Simulation summary

samarium erbium gold antimonide Sm2ErAu3Sb4 (space group I-42d, tetragonal); r²SCAN; G 43 GPa; modulus of elasticity in tension 110 GPa
RbNi9CuZn8Te2 (space group I-4m2, tetragonal); r²SCAN (remark: the magnetic order is undecided); net magnetic moment μ 0.1 μB/atom
RbGaGe4Se10 (space group Pc, monoclinic); r²SCAN+rVV10; cell volume per atom 31 Å^3/atom
lutetium nickel silicide LuNiSi2 (space group Cmcm, orthorhombic), interstitial hydrogen; r²SCAN; binding energy of a single interstitial H atom -0.37 eV; relaxation volume of one H interstitial 0.4 Å³; change in the cell's net magnetic moment due to a single hydrogen interstitial 0.00 μ_B